Computed values

At the WC level, Cs$_4$BeAsP (No. 160) shows an enthalpy of formation of -0.4 eV atom⁻¹.

According to DFT (PBEsol), TlNa$_4$Cl$_5$ (No. 71) has a bulk modulus B$_0$ of 24 GPa.

At the DFT (PBEsol) level, Pd$_5$NiGe$_4$ (No. 6) (uniaxial strain ε = +0.75% along [100]) shows a DOS within ~0.2 eV of E$_F$ of 0.215 states/eV per atom, a strain-induced change in total energy of 0.159 meV atom⁻¹ and a uniaxial normal stress (compression negative) of 0.588 GPa.

At the DFT (PBEsol) level, Au$_2$SiSTe$_2$ (No. 42) (fixed In$_2$SiSTe$_2$ cell) shows an average distance from each atom to its closest neighbor of 2.536 Å and an average distance from the Au site to its first coordination shell of 2.868 Å.

At the r2SCAN+rVV10 level, NbCr$_3$Al$_2$C$_2$ (No. 156) (remark: doubtful: the average over energy may be far from the value at the Fermi level itself, and can even change the other way) shows a DOS within ~0.2 eV of E$_F$ of 0.643 states/eV per atom.

According to PET-OMat-S (machine-learned potential), V3Cr2Al (P4/mmm) has an arithmetic mean of the Voigt and Reuss shear moduli of 54.96 GPa, an E$_{VRH}$ of 149.4 GPa, a stiffness matrix element C11 of 297.1 GPa, a stiffness matrix element C12 of 116.5 GPa, a stiffness matrix element C13 of 129.8 GPa and a stiffness matrix element C33 of 249.2 GPa.

At the DFT (PBEsol) level, Hf$_5$In$_{11}$ (No. 99) shows a DOS within ~0.4 eV of E$_F$ of 0.411 states/eV per atom.

At the r2SCAN meta-GGA level, Fe5GaIn2 (P4/mmm) (at 5 GPa) shows a DOS within ~0.4 eV of E$_F$ of 0.635 states/eV per atom, a spin polarisation of the electronic states near the Fermi level of -53.62 % and a maximum local spin moment of 2.929 μ_B.

According to r2SCAN meta-GGA, LaAuSbBi (No. 25) (uniaxial strain ε = -3% along [001]) has a volume per atom of 27 Å³/atom.

At the HSE06 hybrid DFT level, CaRh$_2$S$_6$ (No. 162) shows a volume per atom of 19 Å³/atom.

At the DFT-LDA level, Mg7Sn (P-6m2) shows an enthalpy of formation of -0.1 eV atom⁻¹.

According to r2SCAN meta-GGA, Sr2LaWO6 (C2/m) (+1% biaxial strain in the (001) plane) has a volume per atom of 15 Å³/atom.

At the r2SCAN meta-GGA level, X2 phase Y$_2$SiO$_5$ ((010) biaxial strain, ε = +1.5%) shows a strain-induced change in total energy of 4.367 meV atom⁻¹ and an average in-plane normal stress (+ tensile, − compressive) of 3.676 GPa.

At the DFT-LDA level, Sn$_3$Ge$_5$ (No. 215) shows a DOS within ~0.2 eV of E$_F$ of 0.048 states/eV per atom.

According to r2SCAN meta-GGA, CuAsSe (P21/m) (on the lattice of AgAsSe) has an average distance from each atom to its closest neighbor of 2.421 Å and a ⟨d$_{NN}$⟩ (Cu site, 8-fold coordination) of 2.741 Å.

At the PET-OMAD-S (machine-learned potential) level, SnGe$_4$S$_3$Te$_2$ (No. 160) ((0001) biaxial strain, ε = +1.6%) shows a strain-induced change in total energy of 2.827 meV atom⁻¹ and an average in-plane normal stress (+ tensile, − compressive) of 1.197 GPa.